First-principles data

1. Hf2NbWC4 [C2/m]: LDA mean density of states in a window of roughly ±0.2 eV centred on E_F 0.324 states/eV per atom
2. Mo2NiCo [P4/mmm], in the Mo2RhCo lattice: vdW-DF-cx mean density of states in a window of roughly ±0.2 eV centred on E_F 0.945 states/eV per atom, electron spin polarization in an energy window around E_F 10.55 %, maximum local spin moment 0.376 μB
3. perovskite SrVO3: r2SCAN mean density of states in a window of roughly ±0.2 eV centred on E_F 0.293 states/eV per atom, electron spin polarization in an energy window around E_F 92.66 %, maximum local spin moment 0.884 μB
4. V4GaGe [P4/mmm]: PBEsol mean density of states in a window of roughly ±0.2 eV centred on E_F 0.774 states/eV per atom